Formula  Case  Theory  Remark  Arrhenius Ea of the reaction from the adsorbed state at 250 °C [eV]  log10 of the surface reaction rate constant relative to the adsorbed state, k in s⁻¹, T = 250 °C  Common logarithm of the rate coefficient for the reverse process (per second) at 250 °C  log10 γ (γ = reaction probability per collision) at 250 °C
amorphous SiO2 with 4.1 OH per nm²  reaction O-H* + AlMe3 → O-AlMe2* + CH4 (AlMe3 = trimethylaluminium) at a full inhibitor layer of bis(dimethylamino)dimethylsilane (bound by SiMe2(NMe2)2 + H* → SiC4H12N* + C2H7N; 2.1 per nm²), 1.45 nm² cell, gas at 10 Pa  transition-state theory on HSE06-D3(BJ)//r2SCAN+rVV10  not checked against measurements; one patch of a glass that a learned potential made; the slab has a lower form; with estimated vibrations  1.29  0.6  -4.6  -6.8